Calculated properties

When Rb2CeCl6 (Fm-3m) is calculated with HSE, the calculated electronic band gap is 3.3 eV.
When TlAcSe<sub>2</sub> (I4<sub>1</sub>/amd) is calculated with r²SCAN, the formation energy is -1.6 eV per atom.
When SnI<sub>2</sub> (Pmmn) is calculated with rev-vdW-DF2, the net magnetic moment μ is 0.0 Bohr magnetons per atom.
When MgBe<sub>3</sub>Ge<sub>2</sub>O<sub>8</sub> (P3) is calculated with r2SCAN+rVV10, the mean atomic volume is 14 Å3/atom.
When KSbP2S6 (P21) is calculated with a fit to the RPA's screening (on r2SCAN's bands), the screening wavenumber is 1.23 Å⁻¹.
When Rb6Zn2O5 (C2/m) is calculated with r2SCAN+rVV10 with independent particles and HSE06's gap, at long wavelengths, the static birefringence Δn (IPA) is 0.073 and the n(0) (IPA) is 1.75.
We ran GGA-PBEsol on YCuSi (P6<sub>3</sub>/mmc) and found that its λ<sub>ep</sub>⟨(ħω)²⟩ is 150 meV² and its ω<sub>ln</sub> is 17.0 meV.
When KZn2Bi2 (I4/mmm) is calculated with r2SCAN+rVV10, for the best-conducting or the mean polarisation, the energy ħω_pl of the lowest plasma resonance (highest-conductivity or mean polarisation) is 1.72 eV.
We ran r2SCAN+rVV10 on SrGe<sub>2</sub>Se<sub>3</sub> (P-3m1) (remark: without LO-TO splitting) and found that its top zone-centre optical mode is 194 1/cm.
We ran r2SCAN+rVV10 on Cd<sub>2</sub>WS<sub>4</sub>Cl<sub>2</sub> (C222) and found that its volumetric mass density is 4.15 g/cm3, its signed distance to the hull of all other phases (positive above) is 201 meV/atom and its cohesion energy is 3.64 eV per atom.
When NaAg<sub>2</sub>HS<sub>2</sub> (P3m1) is calculated with r2SCAN with independent particles and r2SCAN's gap, the high-frequency dielectric constant ε<sub>∞</sub> in the independent-particle approximation is 6.45 and the polarization anisotropy of the absorption onset is 1.48 eV.
When Lu<sub>5</sub>Zn<sub>2</sub>N<sub>5</sub> (I4/mmm) is calculated with r2SCAN+rVV10, for the best-conducting or the mean polarisation, the energy ħω_pl of the lowest plasma resonance (highest-conductivity or mean polarisation) is 17.06 eV.
When BiGaO<sub>4</sub> (Cmmm) is calculated with r²SCAN, the formation energy is -1.3 eV per atom.
When Mg<sub>3</sub>Pd<sub>2</sub>AuH<sub>3</sub> (Pmmm) is calculated with r²SCAN, the volumetric mass density is 7.33 g/cm3, the cohesion energy is 3.06 eV per atom and the N(E<sub>F</sub>) is 0.189 per eV per atom.
We ran r²SCAN on Li<sub>8</sub>Tc (R-3) (no spin) and found that its mean atomic volume is 17 Å3/atom.
We ran r²SCAN on Ru<sub>3</sub>SnC (Pm-3m) and found that its net magnetic moment μ is 0.0 Bohr magnetons per atom.